DFT results

* 4H-SiC in P63mc, B on Si's site next to Ge on Si's site, 4H polytype, charge 0, spin 1/2, on the hexagonal site of Si and the hexagonal site of Si, about C1 symmetry, nucleus: Si with 4 C at 1.86 to 1.89 Å, 1.86 Å from the atom with the most spin, the lower in isotropic coupling's size of 2 such: HSE06 (remark: the isotropic part lacks core polarization) isotropic ²⁹Si hyperfine coupling a 25.7 MHz, axial ²⁹Si hyperfine coupling b (A∥ = a + 2b) 0.59 MHz